First-principles data

formula  case  theory  remark  result
β-Si3N4(0001) with respective NH2 and NH surface densities of 6.0 and 6.0 nm⁻²  reaction N-H* + Zr(MeCp)2Me(OMe) → N-Zr(MeCp)2(OMe)* + CH4 (first ligand exchange), periodic cell with a 1.50 nm² cross section  transition-state theory on rev-vdW-DF2//r²SCAN+rVV10  r2SCAN+rVV10 missed its lab check on barriers  log10 of the rate constant of crossing the barrier in s⁻¹ (from the adsorbed state, 100 °C) -7.8; log10 of the rate constant of crossing the barrier in s⁻¹ (from the adsorbed state, 200 °C) -3.5; log10 of the rate constant of crossing the barrier in s⁻¹ (from the adsorbed state, 300 °C) -0.8; log10 of the rate constant of crossing the barrier in s⁻¹ (from the adsorbed state, 400 °C) 1.2
amorphous SiO2 (4.1 OH/nm²)  etch step (*O)3Si(OH) + HF(g) → (*O)3SiF + H2O(g) (HF replacing OH), Si site, starting Si-O bonds (Å): 1.60, 1.63, 1.64, 1.64, cell 1.45 nm²  transition-state theory on ωB97M-V//r²SCAN+rVV10 with a CCSD(T) cluster correction  r2SCAN+rVV10 missed its lab check on barriers; one patch of a glass that a learned potential made; one site of one small amorphous model; the surface is metastable, as it has a lower form  log10 of the rate constant of crossing the barrier in s⁻¹ (from the adsorbed state, 25 °C) -12.0; log10 of the rate constant of crossing the barrier in s⁻¹ (from the adsorbed state, 250 °C) -1.6; log10 of the rate constant of crossing the barrier in s⁻¹ (from the adsorbed state, 600 °C) 3.9